crystal	symmetry	functional	formation energy [eV/atom]
YAuSn	P63mc	DFT-HSE06	-0.94
GaInAsSb	P3m1	r2SCAN+D4	-0.27